Computed values

1. InGaZnO4 in the amorphous phase, O atom (of a hydroxyl; neighbours Ga at 1.90 Å (which has 4 O), In at 2.17 Å (5 O); H at 0.981 Å; 0.98 Å from the defect) at interstitial H (charge +1; as a hydroxyl; nearest metals Ga at 2.5 Å, Ga at 2.6 Å, In at 2.6 Å, Ga at 2.9 Å and Zn at 3.1 Å): HSE06 ΔSCF on r2SCAN geometries (remark: a learned potential made the glass; without the cell's charged background, about 0.2 eV higher per unit of positive charge) O 1s core-level shift (CLS) from the mean O binding energy in the pristine film 1.84 eV
2. α-cristobalite SiO2(101) slab with single (Q3) silanols at a coverage of 4.9 nm⁻², O atom (in C3H9O3Si; bonded to C and Si; accepting an H bond from O; one of 3 alike) of the adsorbed product of the step O-H* + SiPh(OMe)3 → O-Si(OMe)3* + C6H6, surface coverage 0.61 nm⁻²: HSE06 ΔSCF on r2SCAN+rVV10 geometries (remark: not checked against measurements; the product may have lower forms) core-level O 1s binding-energy shift (relative to O bonded to C and Si in gaseous SiPh(OMe)3) 0.70 eV
3. amorphous InGa3Zn2O8 with an amorphous Al2O3 overlayer, O atom (bonded to 1 H at 0.98 Å, 1 Ga at 1.99 Å, 1 Zn at 2.17 Å and 1 In at 2.44 Å; bonded to the added H; 4.0 Å into the amorphous InGa3Zn2O8 from the interface) at Hf on Ga's site with added H (charge +2; 2.5 Å into the amorphous InGa3Zn2O8 from the interface) in a stack: HSE06 ΔSCF (remark: atoms' shifts narrowly missed their lab check; one small model of the interface; includes a wider rearrangement of the stack) O 1s chemical shift from the average binding energy in the bulk-like region of the amorphous InGa3Zn2O8 in the absence of the defect 1.82 eV
4. monoclinic HfO2 in P21/c, Al on Hf's site next to interstitial H, charge 0, atom: O with 1 H at 0.98 Å, 1 Al at 2.18 Å and 2 Hf at 2.26 to 2.28 Å, 1.0 Å from the defect: HSE06 ΔSCF on r2SCAN geometries (remark: such values missed their lab check) ΔEB(O 1s) relative to the same site in the perfect lattice 1.93 eV, O 1s core-level shift with respect to the site-averaged pristine bulk value 1.67 eV
5. cubic Y2O3 in Ia-3, Si on Y's site, charge +1, on the Y site with 6 O at 2.25 to 2.33 Å, atom: O with 3 Y at 2.14 to 2.16 Å, 3.0 Å from the defect: PBEsol ΔSCF on r2SCAN geometries (remark: such values missed their lab check) O 1s core-level shift relative to the perfect crystal -0.31 eV
6. a-In-Zn-O (cation ratio In:Zn = 1:3), O atom (neighbours Zn at 1.94 Å (which has 4 O), Zn at 1.94 Å (3 O), Zn at 1.99 Å (4 O), In at 2.13 Å (5 O); 3.09 Å from the defect) at an O vacancy holding one H (charge -1; as H on metal; the missing O was bonded to 1 In and 3 Zn; nearest metals Zn at 1.5 Å, Zn at 1.8 Å, In at 2.0 Å, Zn at 2.5 Å and Zn at 3.1 Å): HSE06 ΔSCF on r2SCAN geometries (remark: not checked against measurements; a learned potential made the glass; it may ionize in a larger cell; metals trap two of the electrons, and in HSE06 such forms are almost never as stable as charge +1; without the cell's charged background, about 0.2 eV higher per unit of positive charge) O 1s core-level shift (CLS) from the mean O binding energy in the pristine film 0.81 eV